Computed values

NdZn₄ (space group Cmcm) / DFT-r2SCAN (remark: 4f moments left out) / magnetic moment 0.00 μB per atom
Mn₂HF₃ (space group P2₁/c) / DFT-r2SCAN / magnetic moment 0.00 μB per atom
VWC (space group P21212) / DFT-r2SCAN / magnetic moment 0.00 μB per atom
alpha-BeO / r2SCAN+rVV10 / magnetic moment 0.00 μB per atom
VOF₃ (space group I4₁/a) / DFT-r2SCAN / magnetic moment 0.00 μB per atom
Zr₃WC₄ (space group R3̄m) / DFT-r2SCAN / magnetic moment 0.00 μB per atom
Al₂Ti₅N₃ (space group R3̄m) / DFT-r2SCAN / magnetic moment 0.00 μB per atom
HgTe6 (space group C2/c) / r2SCAN+rVV10 / magnetic moment 0.00 μB per atom
YbCuZn₂ (space group Cmcm) / DFT-r2SCAN / magnetic moment 0.00 μB per atom
YInO2F2 (space group P21) / DFT-r2SCAN / magnetic moment 0.00 μB per atom
LaCu₃Mo₆As₂S₆ (space group R3̄) / DFT-r2SCAN / magnetic moment 0.00 μB per atom
Al₃Ge₂Sb₃ (space group R3m) / DFT-r2SCAN / magnetic moment 0.00 μB per atom